According to HSE, SrCd2Sb2 [P-3m1] has a calculated minimum direct band gap of 0.67 eV.

In the lab, ScCo2Sn (Fm-3m) shows a saturation moment per atom of 0.255 μB (at 4.2 or 5 K). According to r²SCAN, ScCo2Sn [I4/mmm] (remark: the magnetic order is undecided) has a net magnetization of 0.0 μB/atom.

At the r2SCAN+rVV10 level, Hf2Cr [P4/nmm] shows a mean atomic volume of 20 Å³ per atom.

At the r²SCAN level, Fe2IrBe [P4/nmm] shows an elastic shear modulus of 79 GPa and a Young's modulus (Y) of 209 GPa.